DFT results

Formula  Case  Method  Remark  Ni solute magnetic moment [Bohr magnetons]
fcc Rh Σ5 (210)[001] symmetric tilt grain boundary with Ni segregant  sitting substitutionally on Rh positions, solute excess counted as 6.19 solute atoms per nm²  DFT (LDA)  the solute changed the boundary's structure; the functionals differ on the solute's moment  0.00